Simulation summary

H interstitial at the SiO2/Si0.5Ge0.5(001) interface (Si0.5Ge0.5 strained to Si), depth 2.1 Å in Si0.5Ge0.5 (interface 1), 2-fold Si coordination for q = +1, 1-fold for q = -1 by r²SCAN (remark: one site in one model; one charge is only metastable; includes a wider rearrangement of the stack; its depth differs with its charge; the same calculation in HSE06 missed its lab check) -> 0/-1 CTL relative to the Si0.5Ge0.5 VBM -0.06 eV
a Si dangling bond (backed by two Si and one Ge) near the interface of HfO2/SiO2 on Si0.5Ge0.5(001) strained to Si, 0.6 Å into the Si0.5Ge0.5 from interface 1, the upper (001) face of Si0.5Ge0.5 against SiO2 by TASK (remark: one site in one model; one charge is only metastable; the same calculation in HSE06 failed its lab check on Si and SiC) -> +1/0 CTL relative to the Si0.5Ge0.5 VBM -0.55 eV